crystal; symmetry; system; method; result
TiAlGe; Cmcm, No. 63; -; r2SCAN; "shear modulus 83 GPa; Young's modulus 202 GPa"
Ba3PdSb2; Pnma, No. 62; -; r2SCAN+rVV10; "density 5.89 g/cm³; energy above competing phases -17 meV/atom; cohesive energy 3.95 eV/atom"
Co5Si; Pmmn, No. 59; (001) slab; r2SCAN; surface energy 2.1 J/m2
CsCl-type FeCo; -; -; r2SCAN with the RPA's correction; mean energy of a set of vacancies with the RPA's correction 1.74 eV
Cu4MnSe4; I-42m, No. 121; -; r2SCAN+rVV10; energy of formation -0.3 eV/atom
Pa2Mo; I4/mmm; -; r2SCAN; volume 21 Å³/atom
BaYCuSe3; Cmcm, No. 63; -; r2SCAN+rVV10; "elongation of the equilibrium shape 1.06; flatness of the equilibrium shape 1.079; share of the equilibrium shape on its main form of face 47 %; mean surface energy of the equilibrium shape 0.64 J/m²; formation energy of a 5 nm particle -1.723 eV per atom; sphericity of the equilibrium shape 0.90"
PdIn7Se20; P1; -; r2SCAN+rVV10; energy of formation -0.4 eV/atom
MgGa2SiN4; Pmn21; (010) surface, atoms: as cut, against: InP; r2SCAN+rVV10; "semilocal ionisation energy 6.06 eV; semilocal electron affinity 2.64 eV; barrier for electrons from InP without a hybrid 1.68 eV; barrier for holes from InP without a hybrid 0.68 eV; limiting barrier from InP without a hybrid 0.68 eV"
HgCdSbCl; Pmma; -; r2SCAN+rVV10; "shear modulus 8 GPa; Young's modulus 21 GPa"
Cu7MgP8N16; I-4, No. 82; NM calculation; B3LYP; density 4.90 g/cm³
CuNiMnO4; Imma, No. 74; (101) slab; r2SCAN+U; surface energy 1.2 J/m2